Calculated properties

LAK with a full core hole on r2SCAN geometries gives an O atom (neighbours Ga at 1.88 Å (which has 4 O), In at 2.05 Å (5 O), In at 2.06 Å (5 O); 2.43 Å from the defect) at an O vacancy (charge 0; the missing O was bonded to 3 In and 1 Zn; nearest metals Zn at 1.8 Å, In at 2.1 Å, In at 2.6 Å, In at 2.7 Å and Ga at 3.1 Å) in amorphous In-Ga-Zn oxide (In:Ga:Zn = 4:2:3) (1 eV broadening, energy scale calibrated to ZnO's measured peak) (remark: such values missed their lab check; a learned potential made the glass) an O K-edge absorption onset at a cross section of 0.25 Mb of 531.33 eV, a center of gravity of the O K-edge absorption from 528 to 548 eV of 538.53 eV, a 1st peak energy in O K-XANES (of 5 peaks) of 532.8 eV, an energy of the 2nd of 5 peaks in the O K-edge XANES of 534.9 eV, an energy of the 3rd of 5 absorption maxima at the oxygen K edge of 537.0 eV and an O K-edge NEXAFS peak position (4th of 5) of 539.5 eV.

HSE06 gives monoclinic HfO₂ (P21/c) with Sc on 6.25% of its metal sites, 1.56% of its O sites vacant as charge compensation and an extra 3.12% vacant without it (fully relaxed, single Hf₃₀Sc₂O₆₁ SQS) (remark: not checked against measurements) a mean static relative permittivity at constant strain of 17.0, a direction-averaged optical permittivity of 4.57, a minimum principal value of the static relative permittivity tensor at fixed strain of 14.6, an intermediate principal component of the static permittivity tensor (clamped) of 17.4 and a largest principal static relative permittivity ε^S of 19.1.